Calculated properties

BeHgS₂ (beryllium mercury sulfide) (space group Pmc2₁, orthorhombic) / r2SCANh / computed VBM–CBM gap 2.13 eV
intermetallic CuGaSn (space group F4̄3m, cubic) / N12 / DOS within ~0.2 eV of EF 0.361 states/eV per atom / Fermi velocity averaged over the Fermi surface 11.92 10⁵ m/s
quaternary Heusler MnFeCoSi / MACE-MPA-0 (machine-learned potential) / average volume per atom 10.9 A^3/atom
intermetallic AuAg₂ (space group C2/m, monoclinic), ε_biax = -1.5% in the (001) plane / CHGNet 0.3.0 (machine-learned potential) / strain energy per atom 1.928 meV per atom / direction-averaged in-plane stress σip (positive for tension) -1.175 GPa
brookite TiO2 (space group Pbca), -0.8% uniaxial strain along [001] / DFT-HSE06 / computed smallest direct gap 3.870 eV; vs experimental value: unstrained TiO2 (brookite, Pbca): band gap 3.2 eV (approximate)
intermetallic FeIr₅ (space group Cmmm, orthorhombic), ε = +2.4% along [100], all other strain components zero / DFT-HSE06 / computed VBM–CBM gap 0.00 eV
B₄AlP₃As₂ (space group R3m, rhombohedral) / DFT-PBEsol / lowest optical phonon frequency at Γ (imaginary shown as negative) 84.85 cm^-1
tetragonal rutile tin dioxide, uniaxial strain ε = -3% along [001] / rigid-ion Morse (force field) / strain energy per atom 12.43 meV per atom / tension-positive uniaxial stress -11.19 GPa
Ca₃CoC₄ (calcium cobalt carbide) (space group C2/m, monoclinic) / mBEEF / DOS within ~0.2 eV of EF 0.306 states/eV per atom
VRu2Si (space group Fm-3m), at 10 GPa / r2SCAN-L (remark: not the ground state) / magnetization M 0.25 μ_B/atom
Rb₄Li₄TeSe₃ (space group I4mm, tetragonal) / WC (remark: doubtful: it includes the strain energy of another functional's geometry) / formation energy from the elements -1.16 eV/atom
CsH₂I (space group Pmmn, orthorhombic) / PET-MAD-S 1.6+D3(BJ) (machine-learned potential) / formation energy from the elements -0.96 eV/atom